We ran r²SCAN with a full core hole on an O atom (neighbours Ga at 1.79 Å (which has 4 O), Ga at 1.88 Å (5 O), Zn at 2.01 Å (5 O)) in InGaZnO4 quenched into the amorphous state at 270 K ps⁻¹ (lower-energy rearrangement of defect-free quenched sample 4, with a broadening of 1 eV, photon energies calibrated to the peak measured for ZnO) (remark: such values missed their lab check; a learned potential made the glass) and found that its onset of the O K-edge absorption (where the cross-section reaches 0.25 Mb) is 532.30 eV, its centroid of the O K-edge absorption (over 528 to 548 eV) is 538.63 eV, its peak energy of the O K-edge absorption (1st of 2 peaks) is 535.6 eV and its peak energy of the O K-edge absorption (2nd of 2 peaks) is 539.6 eV.

We ran rev-vdW-DF2//r²SCAN+rVV10 on the reaction Zr(NMe2)4 → C8H23N4Zr* + H* (by C-H scission; Zr(NMe2)4 = tetrakis(dimethylamido)zirconium) at a full inhibitor layer of acetylacetone (enol) (bound by Hacac → C5H7O2* + ½ H2; 2.7 per nm²) on bare W(110) (1.48 nm² cell) (remark: not checked against measurements; an unconfirmed saddle) and found that its transition-state energy (relative to the separated reactants) is 1.35 eV, its activation barrier (from the adsorbed state) is 2.00 eV and its shift of the transition-state energy by the inhibitor (inhibited less uninhibited surface, each at its best site) is 4.56 eV.

We ran CCSD(T)//ωB97X-D3(BJ) on the gas-phase dissociative electron attachment e⁻ + BEt2Cl → BEtCl⁻ + C2H5 (remark: not checked against measurements) and found that its thermochemical threshold energy at 0 K is 3.55 eV.

We ran transition-state theory on rev-vdW-DF2//r²SCAN+rVV10 on NH3 adsorbed on a full inhibitor layer of bis(dimethylamino)dimethylsilane (bound by SiMe2(NMe2)2 + H* → SiC4H12N* + C2H7N; 2.1 per nm²) on a-SiO2 with an OH site density of 4.1 sites/nm² (slab cell with a surface area of 1.45 nm²) (remark: r2SCAN+rVV10 missed its lab check on layers' densities and losses; one patch of a glass that a learned potential made; the slab has a lower form) and found that its log10 of the rate constant of molecular desorption in s⁻¹ (150 °C) is 12.9.

When lutetium-doped ZrO2, antipolar orthorhombic phase (Pbca), 12.5% of cation sites doped, 3.12% of oxygen sites vacant as compensation (0 GPa, Zr28Lu4O62 quasirandom supercell, single configuration) is calculated with HSE06 on r²SCAN+rVV10 geometries (remark: not checked against measurements), the highest filled level relative to the polar Pca21 phase's (aligned at the anions) is -0.10 eV and the lowest empty level relative to the polar Pca21 phase's (aligned at the anions) is 0.05 eV.

When a Hf atom (bonded to 4 N, and to 2 F of the surface) of intact adsorbed Hf(NMe2)4 on fluorinated m-HfO2(-111) slab with 18.3 F atoms per nm² of surface (adsorbed at a surface density of 0.76 × 10¹⁴ per cm²) is calculated with PBEsol ΔSCF on r²SCAN+rVV10 geometries (remark: its lab check passed, but had no case like this; the surface is metastable, as it has a lower form; its calibration, in a metal, may not carry over; a bond of the surface opens; less sure for a transition metal in a compound), the core-level Hf 4f7/2 binding energy (from the vacuum level of the adsorbate-free surface, calibrated to one measured line) is 22.69 eV.

We ran DFT (r2SCAN) on an O atom (bonded to 2 In, 1 Ga and 1 Zn; 3.84 Å from the defect) at interstitial H (charge +1; as a hydroxyl; nearest metals Zn at 2.5 Å, Zn at 2.5 Å, Zn at 2.5 Å, In at 2.6 Å and Zn at 3.1 Å) in In-Ga-Zn oxide (amorphous, 1:3:6 metal atomic ratio) (remark: such values missed their lab check; a learned potential made the glass) and found that its quadrupole coupling C_Q of ¹⁷O is 2.48 MHz and its field-gradient asymmetry η is 0.79.

We ran ωB97M-V/SMD//B3LYP-D4 on the first transition state in the aqueous cleavage of the As-O bond of As(OH)2-OAs(OH)2 (a cluster model of the native oxide of a III-V compound of As) by water (3 further explicit waters, in pure water, associative path; at this point: As-O forms) and found that its As-O Wiberg bond order (bond to the leaving group) is 0.37, its intrinsic atomic orbital charge on the central As is 1.35 e, its intrinsic atomic orbital charge on the leaving O is -0.75 e and its As-O Wiberg bond order (forming bond) is 0.05.

We ran DFT (r2SCAN) on an O atom (bonded to 1 In, 2 Ga and 1 Zn; 3.54 Å from the defect) at an O vacancy holding two H (charge 0; as two H on metals; the missing O was bonded to 1 Ga and 3 Zn; nearest metals Ga at 1.8 Å, Zn at 2.0 Å, Zn at 2.2 Å, Zn at 2.2 Å and Ga at 3.0 Å) in amorphous In-Ga-Zn oxide (In:Ga:Zn = 1:3:2) (remark: not checked against measurements; a learned potential made the glass; with the core hole its sign may differ) and found that its initial-state O 1s binding-energy shift (relative to its element's mean in the defect-free film) is 0.26 eV and its initial-state O 1s binding-energy shift (relative to the same atom without the defect) is 0.25 eV.

We ran r²SCAN+rVV10 on Sc-substituted wurtzite AlN (37.5% cation-site substitution) (0 GPa, Al30Sc18N48 quasirandom supercell, single configuration) and found that its static permittivity perpendicular to c (at fixed strain) is 9.57 and its static permittivity along c (at fixed strain) is 13.25.

We ran r²SCAN+rVV10 on the reaction Si-H + HF → Si-F + H2 of one molecule with one Si-H bond in silicon-rich hydrogenated amorphous silicon nitride (SiN:H) with 13% H (modelled as Si52N56H16) (at the bond with the lowest transition state found) (remark: barely checked against measurements; the glass is a bond-switching model; probably about 0.2 eV too low, to judge by coupled cluster on molecules) and found that its activation barrier (from the molecule's lowest state beside the bond) is 1.10 eV.

When Mo3Si-on-Mo3Si(110) thermal ALD (Si-terminated starting surface, MoO2Br2 pulse, then SiH4 pulse, then H2 pulse) (doses: 10 Pa for 2 s then 100 Pa for 10 s then 100 Pa for 10 s, with 5 s purges) is calculated with a mean-field microkinetic model on optB88-vdW//rev-vdW-DF2 (worse than guessing on published processes) (remark: this model missed its lab check; some by-products' volatility is assumed; saturation is unsure, as dense layers rebuild the surface; no growth of Mo3Si, with solid SiO2 favoured; that may be false, as this functional puts deposition too far uphill; not yet steady), the net Mo growth per cycle (100 °C) is 0.055 atoms/nm² and the net Si growth per cycle (100 °C) is 0.11 atoms/nm².

When Al(CH3)3 on Ni(111) is calculated with detailed balance with unit sticking on r²SCAN+rVV10//rev-vdW-DF2 (remark: the same calculation in rev-vdW-DF2 missed its lab check on binding energies; some starts fell apart, so it may be short-lived), the log10 of the desorption rate constant in s⁻¹ (200 °C) is -0.1, the log10 of the desorption rate constant in s⁻¹ (300 °C) is 3.0 and the log10 of the desorption rate constant in s⁻¹ (400 °C) is 5.1.

When diffusion of N-site F via N vacancies in rock salt titanium nitride (path: the lowest for long-range travel) is calculated with DFT-PBEsol (remark: a rival form or path lies close; not checked against measurements), the lowest principal value of the saddle's elastic dipole less the ground state's orientation average (positive if it expands the crystal) is 3.1 eV, the middle principal value of the saddle's elastic dipole less the ground state's orientation average (positive if it expands the crystal) is 8.3 eV and the highest principal value of the saddle's elastic dipole less the ground state's orientation average (positive if it expands the crystal) is 18.0 eV.

When the reaction Al(C2H5)Cl* → Al(C2H5)* + Cl* on Al-terminated RuAl(100) is calculated with harmonic transition-state theory on optB88-vdW//rev-vdW-DF2 (remark: the same calculation in rev-vdW-DF2 missed its lab check on barriers), the log10 of the forward rate constant in s⁻¹ (200 °C) is 7.1, the log10 of the forward rate constant in s⁻¹ (300 °C) is 8.1, the log10 of the forward rate constant in s⁻¹ (400 °C) is 8.8 and the log10 of the backward rate constant in s⁻¹ (300 °C, per site at unit coverages) is 11.3.

We ran transition-state theory on r²SCAN+rVV10 on dichlorobis(cyclopentadienyl)hafnium adsorbed on a-TiO2 with an OH site density of 4.1 sites/nm² (slab cell with a surface area of 1.46 nm²) (remark: not checked against measurements; one patch of a glass that a learned potential made) and found that its Arrhenius activation energy of molecular desorption (250 °C) is 1.28 eV, its log10 of the prefactor of molecular desorption in s⁻¹ (250 °C) is 18.9, its log10 of the rate constant of molecular desorption in s⁻¹ (150 °C) is 3.6, its log10 of the rate constant of molecular desorption in s⁻¹ (250 °C) is 6.5, its log10 of the rate constant of molecular desorption in s⁻¹ (350 °C) is 8.5 and its log10 of the rate constant of molecular desorption in s⁻¹ (450 °C) is 9.9.

We ran HSE06 on r²SCAN geometries on Ru migration by the interstitial mechanism in Ta4N3 (space group I4/mmm) (an ordered alloy) (remark: not checked against measurements; a lower path may be missing; a hybrid on so coarse a k-mesh is unreliable in a metal) and found that its migration barrier (within the (001) plane) is 3.10 eV.

We ran DFT (r2SCAN) on cleavage along the (110) plane of platinum dialuminide (PtAl2) (space group Fm-3m) (CaF2-type, interlayer spacing of 2.09 Å at the cleavage plane, mixed Pt–Al termination on both faces) and found that its traction (at a rigid opening of 0.15 Å) is 11.1 GPa, its traction (at a rigid opening of 0.3 Å) is 17.3 GPa, its traction (at a rigid opening of 0.45 Å) is 20.2 GPa, its traction (at a rigid opening of 0.6 Å) is 20.8 GPa, its traction (at a rigid opening of 0.8 Å) is 19.4 GPa and its traction (at a rigid opening of 1.05 Å) is 16.4 GPa.

We ran ωB97M-V/C-PCM//B3LYP-D4 on the aqueous cleavage of the Ge-Te bond of GeH2(OH)-TeGeH3 (a cluster model of GeTe) by HF (3 further explicit waters, etchant at 1 mol/L, associative path) (remark: this method missed its lab check) and found that its Gibbs energy barrier at 25 °C (largest rise from the reactants or any minimum reached first) is 75.0 kJ/mol and its log10 of the Eyring rate per bond in s⁻¹ (25 °C, 1 mol/L of etchant) is -0.3.

We ran r²SCAN+rVV10 on rescaled rev-vdW-DF2 geometries on one boron atom incorporated on the silicon sublattice of TiSi at 5.0 Å below the Si/Ti-terminated (210) face (axes b < c < a) (remark: the same calculation in rev-vdW-DF2 missed its lab check on pure metals) and found that its substitution energy (B taken from gaseous BH3 minus 3/2 H2, Si returned to solid Si) is -0.51 eV.

When one Xe atom in hydrogenated amorphous silicon nitride (a-SiN:H, 20 at.% H, Si44N62H26 supercell) is calculated with r²SCAN on r²SCAN+rVV10 geometries (remark: not checked against measurements; the glass is a bond-switching model; in some cells counted from a lower form of the glass), the solution energy at the lowest site (from the free gas, negative if bound, median over 5 cells) is 1.24 eV.

We ran DFT (r2SCAN) on an ordered alloy with magnesium at a site fraction x = 1/8 on the gallium sublattice of gallium arsenide (GaAs) (space group F-43m) (Ga7MgAs8 (F-43m), uncharged cell, pure shear stress on (111) along [11-2], other stresses zero) and found that its distance between the Ga-As neighbours that the load stretches most (at 17.5% shear strain) is 2.536 Å, its distance between the Ga-As neighbours that the load stretches most (at 21% shear strain) is 2.548 Å, its distance between the Ga-As neighbours that the load stretches most (at 24.5% shear strain) is 2.560 Å, its distance between the Ga-As neighbours that the load stretches most (at 28% shear strain) is 2.576 Å, its distance between the Ga-As neighbours that the load stretches most (at 31.5% shear strain) is 2.598 Å and its distance between the Ga-As neighbours that the load stretches most (at 33.2% shear strain) is 2.613 Å.

We ran RPBE//rev-vdW-DF2 on the reaction Ir(CO)3* → Ir(CO)2* + CO* on Ir(211) and found that its activation barrier from the adsorbed reactant is 0.04 eV.

We ran r²SCAN (VASP) on Si_Ru at the (111) intrinsic stacking fault in ruthenium (Ru) (space group Fm-3m) (remark: not checked against measurements; the reference site may not be converged) and found that its segregation energy (on the site nearest the fault plane, negative if bound) is 0.266 eV and its segregation energy (on the lowest site near the fault, negative if bound) is -0.047 eV.

When the removal of one surface atom as Ag(g) on initially bare Ag(111), after adsorbing 3.5 I per nm² (0.86 nm² cell) is calculated with rev-vdW-DF2//r²SCAN+rVV10 (remark: not checked against measurements; an upper bound), the removal energy (at the easiest site found, with any ligands taken from the surface) is 3.13 eV.

We ran HSE06 ΔSCF on r²SCAN geometries on a Zn atom (with a share of the trapped electrons; neighbours O at 1.94, 2.02 and 2.02 Å; nearest metal In at 2.66 Å; 1.62 Å from the defect) at an O vacancy (charge 0; the missing O was bonded to 1 In, 1 Ga and 2 Zn; nearest metals Zn at 1.6 Å, In at 1.9 Å, Zn at 2.3 Å, Ga at 2.5 Å and Zn at 3.2 Å) in In-Ga-Zn oxide (amorphous, 1:1:2 metal atomic ratio) (remark: not checked against measurements; a learned potential made the glass; it may ionize in a larger cell; includes a lasting rearrangement of the glass) and found that its core-level Zn 2p binding-energy shift (relative to its element's mean in the defect-free film) is -0.50 eV.

We ran PBEsol + Boltzmann transport on Cl adsorbed on fluorite-type AuAl2(110) (one atom per surface cell) (A = 153 Å² per surface cell) (remark: the same calculation in r2SCAN missed its lab check on pure metals; the bare face reconstructs in this cell) and found that its diffuseness 1 - p of electron scattering (share of drift momentum lost, 0 if specular) is 0.386, its added resistivity times thickness per surface of a thick film (averaged over current directions) is 6.78 μΩ cm nm, its added resistivity times thickness per surface of a thick film (current along [1-10]) is 5.00 μΩ cm nm, its added resistivity times thickness per surface of a thick film (current along [001]) is 8.51 μΩ cm nm, its diffuse-scattering cross-section per defect is 15.0 Å² and its rise in resistivity times thickness over the clean surface's, scaled to one defect per nm² is 2.63 μΩ cm nm.

When pinacolborane adsorbed on amorphous Si3N4 with surface densities of 4.3 NH2 and 4.3 NH per nm² (slab cell with a surface area of 1.16 nm²) is calculated with optB88-vdW//r²SCAN+rVV10 (remark: not checked against measurements; one patch of a glass that a learned potential made; the slab has a lower form), the molecular adsorption energy (negative if bound) is -1.00 eV.

We ran HSE06 on r²SCAN+rVV10 geometries on Ce-doped antipolar orthorhombic Pbca HfO2 with 6.25% of the cation sites occupied by Ce (Hf30Ce2O64 SQS supercell, one configuration, matched to the polar phase's (111) plane at -1% biaxial strain, own lowest-energy orientation) (remark: not checked against measurements) and found that its theoretical band gap (counting any defect levels) is 4.22 eV.

When B on Al's site in zinc-blende AlAs (space group F-43m) (with the pure elements as reservoirs) is calculated with rev-vdW-DF2 with HSE06 band edges (remark: not checked against measurements), the formation energy with Fermi level in mid gap is 1.93 eV and the most stable charge with Fermi level in mid gap is 0.00 e.

We ran scalar-relativistic ωB97M-V on a free pair of neutral cobalt and rubidium atoms (zero of energy at infinitely separated atoms, lowest electronic state obtained) (remark: not checked against measurements) and found that its interaction energy (0.6 Å apart) is 906.1 eV, its interaction energy (0.7 Å apart) is 529.9 eV, its interaction energy (0.8 Å apart) is 301.2 eV, its interaction energy (0.9 Å apart) is 175.2 eV, its interaction energy (1 Å apart) is 105.7 eV and its interaction energy (1.1 Å apart) is 65.65 eV.

When monoclinic Hf0.5Zr0.5O2, space group P21/c, doped with lutetium (12.5% of cation sites) and containing 3.12% compensating oxygen vacancies (0 GPa, Hf14Zr14Lu4O62 quasirandom supercell, single configuration) is calculated with hybrid DFT (HSE06), the mean static permittivity (at fixed strain) is 17.3, the lowest principal static permittivity (at fixed strain) is 14.9, the middle principal static permittivity (at fixed strain) is 17.7 and the highest principal static permittivity (at fixed strain) is 19.2.